r²SCAN gives wurtzite indium monoantimonide a formation energy of -0.23 eV per atom. Experimentally, InSb (ZnS type, F-43m) has a formation enthalpy of -30.7 kJ/mol (298 K). MS0 predicts that Zn6S3Se2Te (space group R3m) (remark: doubtful: it includes the strain energy of another functional's geometry) has a formation energy of -0.67 eV per atom. r²SCAN predicts that ZrTi5O8 (space group Cmmm) has a formation energy of -3.04 eV per atom. LAK gives MgNbCo2 (space group Fm-3m) a formation energy of 0.01 eV per atom. PBEsol gives In2GaAlSb4 (space group R3m) a formation energy of -0.08 eV per atom. PBE gives Nd4Co3Ge8 (space group Pmm2) a formation energy of -0.66 eV per atom. rev-vdW-DF2 predicts that NbW3Se7Te (space group P3m1) has a formation energy of -0.55 eV per atom. PBEsol predicts that UAs2O6 (space group P-3m1) has a formation energy of -1.76 eV per atom. RPA@r2SCAN gives CaBeAsH (space group P3m1) a formation energy of -0.82 eV per atom. HSE06 gives LuHfNO2 (space group Imma) (remark: doubtful: it includes the strain energy of another functional's geometry) a formation energy of -2.85 eV per atom. PBEsol predicts that Au2HgSiSe3Te (space group Cm) has a formation energy of -0.10 eV per atom. PET-OMat-S (machine-learned potential) gives Fe3AlSiGe (space group P4/nmm) a formation energy of -0.29 eV per atom.